DFT results

Calculations on an unsupported (100) thin film of β-phase (C2/m) Ga2O3 with a thickness of 6 cation layers (indexed on a 12.2 × 3.0 × 5.8 Å cell, 2×1 cell, bare, 2 Mg for Ga and 1 O vacancy per 35 Å² cell, dopants in the second cation layer) with r2SCAN+rVV10 (remark: not checked against measurements) yield an average effective coordination number (ECN) of magnesium atoms of 4.4, an average length of the bonds formed by magnesium of 1.990 Å, a mean QTAIM charge of Mg of 1.67 e, a Mg–Mg NN distance of 2.93 Å, a distance from the O vacancy to the nearest Mg atom of 2.07 Å and a change in bond vectors far from the dopant atoms (mean) of 0.01 Å.